aqueous-phase reaction SiF3-SiF3 + OH⁻ (Si–Si cleavage, Si cluster model), 3 further explicit waters, etchant at 1 mol/L, associative path; LC-ωPBE-D3(BJ)/SMD//B3LYP-D4 (remark: this method missed its lab check; in ωB97M-V/SMD it lies below a neighboring minimum, so is no barrier from that side); Gibbs energy of the fourth transition state relative to the separated reactants (Si-O forms and 2 H transfers, 25 °C): -87.2 kJ/mol
water attack on the SiN_x model cluster SiF3-NHSiF3 in the aqueous phase with rupture of the Si–N bond, 3 further explicit waters, in pure water, associative path; r2SCAN-D4/SMD//B3LYP-D4 (remark: this method missed its lab check); relative Gibbs energy of TS4 (Si-N bond breaking, 25 °C, separated reactants set to zero): -8.6 kJ mol⁻¹; relative Gibbs energy of the post-reaction complex (25 °C, separated reactants as zero): -35.9 kJ mol⁻¹